Calculated properties

## substitutionally S-doped InAlP2 (P-4m2, 6.25% of P sites, 1.4×10²¹ cm⁻³), ordered alloy, neutral dopants in a periodic supercell, undoped r2SCAN lattice parameters, without SOC
LAK on r²SCAN geometries results
remark: not checked against measurements
Fermi energy measured from the bottom of the conduction band for rigid filling of the undoped host bands with as many electrons: 0.358 eV
density of states at the Fermi energy for a rigid-band model of the pristine host with equal electron density: 7.4e+21 per eV per cm³

## intermediate in the gas-phase ligand-exchange reaction Ti(CH3)Br3 + Al(CH3)3 → Ti(CH3)2Br2 + Al(CH3)2Br, S = 0, new bonds formed and old bonds not yet broken
r²SCAN-D4//ωB97X-D3(BJ) results
remark: not checked against measurements
enthalpy relative to the separated reactants at 298 K: -21.6 kJ/mol

## hexagonal GaN, defect pair of a Zn atom occupying a Ga lattice site and a Mg atom occupying a Ga lattice site (ZnGa–MgGa), energetically preferred configuration in each charge state
r²SCAN results
remark: not checked against measurements
relaxation volume in charge state -1 with the Fermi level at the valence band maximum: 4.3 Å3
relaxation volume at charge -1, Fermi level at the bottom of the conduction band: -1.4 Å3
gradient of formation energy against tensile biaxial strain, (001) plane, charge -1, p-type limit (E_F at VBM): -27 meV/%
strain derivative of the defect formation energy for uniaxial stress along [100] (tensile strain positive), charge state -1, E_F at the VBM, minimum over defect orientations: -33 meV/%
max ∂E_form/∂ε for [100] uniaxial stress, tension positive, maximum taken over orientations, charge state q = -1, ε_F = VBM: 33 meV/%

## solid Dy(C12H26N5)(C5H5)2 (C12H26N5 has SMILES CC(C)N=C(N=C(N(C)C)N(C)C)[N-]C(C)C), molecular solid crystallizing in P-1, primitive cell containing 2 formula units
rev-vdW-DF2 results
remark: this method missed its lab check on differences between like compounds; this functional's sublimation energies depend on the pseudopotentials
E_sub (no ZPE or thermal corrections): 149.8 kJ/mol
enthalpy of sublimation at 298 K, estimated as the static sublimation energy minus 2RT: 144.8 kJ/mol
intermolecular cohesive energy (molecules fixed in their crystal conformation): 163.9 kJ/mol
energy of the gas-phase optimised molecule relative to the isolated molecule in its crystal conformation: -14.1 kJ/mol

## Si(100)-(2×1), with one H on each dimer atom, etch step (*Si)2(*SiH)SiF + HF(g) → (*Si)(*SiH)SiF2 + *SiH (HF breaking the Si-Si back bond; doped with P; P in place of a subsurface Si, two bonds from the site), 1.18 nm² cell
r²SCAN+rVV10 results
remark: a state is metallic, and so sensitive to the k-mesh; for very heavy doping, and the dopant's effect is uncertain by about 0.1 eV
interatomic distance between the newly bonded Si and F atoms in the product: 1.60 Å
interatomic distance between the newly bonded Si and H atoms in the product: 1.49 Å

## product complex of the gas-phase protolysis YCp3 + HI → YCp2I + CpH, 2S+1 = 1
ωB97M-V//ωB97X-D3(BJ) results
remark: not checked against measurements
enthalpy relative to the separated reactants at 298 K: -108.0 kJ/mol

## bare, unpassivated (101) surface of the anatase polymorph of TiO2, C atom (in C9H21O3Ti; bonded to H, O and 2 C; C-O 1.45 Å, C-C 1.51 to 1.52 Å; one of 2 alike) of the adsorbed product of the step Ti(OiPr)4 → Ti(OiPr)3* + OiPr*, surface coverage 0.86 nm⁻²
r²SCAN on r²SCAN+rVV10 geometries results
remark: the product may have lower forms
net Bader charge of the carbon atom in the ground state: 0.49 e
QTAIM charge of C in the presence of the core hole, including the hole's charge: -0.58 e
increase in the adsorbate's Bader electron population with the core hole (an overestimate of the charge transfer): 0.19

## amorphous In-Ga-Zn oxide (In:Ga:Zn = 1:4:1), O atom (neighbours Ga at 1.80 Å (which has 4 O), Ga at 2.03 Å (3 O), In at 2.11 Å (5 O); 3.17 Å from the defect) at an O vacancy (charge 0; the missing O was bonded to 1 In and 3 Ga; nearest metals Ga at 1.5 Å, Ga at 2.0 Å, Ga at 2.4 Å, In at 2.5 Å and Ga at 3.2 Å), 1 eV broadening, energy scale calibrated to ZnO's measured peak
r²SCAN with a full core hole results
remark: such values missed their lab check; a learned potential made the glass
E_onset (O K-edge, σ = 0.25 Mb): 531.70 eV
center of mass of the O K-edge XAS spectrum between 528 and 548 eV: 538.49 eV
O K-edge XANES peak energy (peak 1 of 3): 533.6 eV
O K-edge photoabsorption peak location (no. 2 of 3): 535.9 eV
E_peak (O K-edge absorption, peak 3 of 3): 544.8 eV